Computed values

When orthorhombic CaNbO₂N (calcium niobium oxynitride) in Pmc2₁, no. 26 is calculated with DFT (r2SCAN), the enthalpy of formation is -2.54 eV/atom. We ran hybrid DFT (HSE06) on RbZnSb in P63/mmc and found that its enthalpy of formation is -0.47 eV/atom. We ran r²SCAN+rVV10 on orthorhombic BaGe₂ (barium digermanide) in Pnma, no. 62 and found that its enthalpy of formation is -0.64 eV/atom. When tetragonal Zr₂Al in I4/mmm, no. 139 is calculated with DFT (PBE), the enthalpy of formation is -0.28 eV/atom.